Calculated properties

crystal, space group, system, functional, remark, result
Pb4STe3, P4/mmm, -1% uniaxial strain along [001], DFT (PBEsol), -, "elastic strain energy 1.364 meV atom⁻¹; uniaxial stress (+ tensile, − compressive) -1.384 GPa"
CH4N2Se, P4/nmm, at 2 GPa, HSE06+D3, -, (V − V0)/V0 -8.463 %
FeCo3Si2, C2/m, C2/m order with 41% unlike pairs, DFT (r2SCAN), doubtful, total energy minus that of the C2/m configuration in which 47% of pairs are unlike 157.1 meV atom⁻¹
KTlI2, R-3m, at 6 GPa, vdW-DF-cx, doubtful: it relaxed to a cell whose proportions differ from the given one's by over 8%, reciprocal of the direction-averaged inverse hole effective mass 0.549 m0
TaPt3S3Se5, P3m1, -, rVV10, -, lowest q = 0 optical phonon frequency ν_opt (minus sign if imaginary) 19.44 cm^-1
HfTiNbSn, P4mm, -1.6% biaxial strain in the (001) plane, PET-OMAD-S (machine-learned potential), -, volume per atom 18.7 A^3/atom
SrLaCu2Ge12, I4/mmm, +1% biaxial strain in the (100) plane, PET-OMat-S (machine-learned potential), -, volume per atom 21.0 A^3/atom
Ti6MnCo, I4/mmm, -, DFT-LDA, -, average DOS within approximately ±0.2 eV of the Fermi level 1.291 states/eV per atom
Ba2AuN, R-3m, -, r2SCAN+D3(BJ), doubtful: it includes the strain energy of another functional's geometry, formation energy from the elements -0.66 eV/atom
Sr4BiSbBr2, P21/m, -, DFT (r2SCAN), -, volume per atom 37.6 A^3/atom
C18H10F3NO6S4, P-1, at 2 GPa, rVV10, doubtful, reciprocal of the direction-averaged inverse hole effective mass 3.861 m0
SrSiV2O8, P-3m1, -, DFT (r2SCAN), -, calculated density 3.575 g/cm^3; mean nearest-neighbour distance 1.781 Å; length of lattice vector c 6.609 Å; average nearest-neighbor distance at the 6-coordinate Si site 1.764 Å
CoPd3In2, Cm, -, DFT (PBEsol), -, volume per atom 15.7 A^3/atom
β-PbO, Pbcm, -, r2SCAN+rVV10, -, longest Pb bond length in the first coordination shell 2.470 Å
MnSbS2Br, C2/m, -3% biaxial strain in the (001) plane, WC, -, largest on-site spin moment 4.292 Bohr magnetons
Mo8Ru, I4/mmm, -, DFT (r2SCAN), -, volume per atom 15.5 A^3/atom
HfFe2, Fd-3m, -, hybrid DFT (HSE06), -, average DOS within approximately ±0.2 eV of the Fermi level 0.317 states/eV per atom; spin polarization near EF 7.50 %; largest on-site spin moment 2.614 Bohr magnetons
Y3ScO6, R-3, "+2.25% biaxial strain in the (10-10) plane, other dimensions held", DFT (PBEsol), -, elastic strain energy 14.12 meV atom⁻¹; average in-plane stress (tensile positive) 7.204 GPa
HfZr7B4N4, Cm, -, DFT (r2SCAN), -, average DOS within approximately ±0.4 eV of the Fermi level 0.278 states/eV per atom
Ta5NbC2As2, Amm2, -, vdW-DF2, doubtful, average DOS within approximately ±0.2 eV of the Fermi level 0.493 states/eV per atom
NaHg2GaSe3S, Cm, -, DFT (r2SCAN), -, calculated density 5.829 g/cm^3; mean nearest-neighbour distance 2.460 Å; a 8.991 Å; b-axis length 8.854 Å; length of lattice vector c 7.003 Å; β angle of the conventional unit cell 128.8 °
CaSc2SiO6, Cc, on the lattice of CaAl2SiO6, DFT (PBEsol), -, calculated energy band gap 4.37 eV
C2H12F6N2Si, C2/c, -, HSE06+D3(BJ), -, calculated energy band gap 9.06 eV
Li2AgAsSeS3, Cm, -1.2% biaxial strain in the (100) plane, DFT (r2SCAN), -, volume per atom 21.2 A^3/atom